DFT results

Task: estimate the r2SCAN result for the N_{O}-Va_{Ga} associate in β-gallium oxide in C2/m, #12 (with the Ga site 4-coordinated by O (⟨d⟩ = 1.84 Å) and the O site 3-coordinated by Ga (⟨d⟩ = 1.87 Å), net spin moment 0 μ_B at q = -2, 1 μ_B at q = -3) (remark: one charge is never the lowest (negative U); a lower electronic state was found; the pair isn't bound at some charges; one vibration describes it poorly; such barriers missed their lab check, and real ones can be far lower).
Answer: classical electron capture barrier at charge -2 from the configuration coordinate diagram 0.48 eV

Task: estimate the HSE06 result for F on O's site next to Ti on Hf's site in HfSiO4 in I41/amd (charge -1, spin 1, about Cs symmetry, nucleus: Si with 4 O at 1.61 to 1.64 Å, 3.61 Å from the atom with the most spin).
Answer: N↑ − N↓ in the atom's Voronoi cell 0.003 electrons, Np↑ − Np↓ in the atom's PAW sphere 0.001 electrons and d-projected spin magnetization within the atom's PAW sphere 0.001 electrons

Task: estimate the r2SCAN result for a Ga atom (bonded to 4 O; 3.84 Å from the defect) at interstitial H (charge -1; as a hydroxyl; nearest metals Zn at 2.4 Å, Zn at 2.5 Å, Zn at 2.5 Å, Ga at 2.5 Å and Zn at 2.9 Å) in non-crystalline In–Ga–Zn oxide with [In]:[Ga]:[Zn] = 1:1:2 (remark: such values missed their lab check; a learned potential made the glass; it may ionize in a larger cell; metals trap two of the electrons, and in HSE06 such forms are almost never as stable as charge +1).
Answer: nuclear quadrupole coupling constant C_Q of ⁷¹Ga -7.8 MHz and ηQ 0.21

Task: estimate the PBE0-D3(BJ) on r2SCAN+rVV10 geometries result for the reaction Al-O + NH3 → Al-NH2 + H-O of one molecule with one Al-O bond in a-Al3O3N (cleavage of one 1.98 Å bond selected for a low-lying TS, attacked Al coordinated to 4 O and 1 N, departing O to 3 Al at 89° and 138° relative to the cleaved bond) (remark: a learned potential made the glass; the attacked bond doesn't fully break).
Answer: calculated Γ–Γ gap of the periodic cell in the product configuration 5.64 eV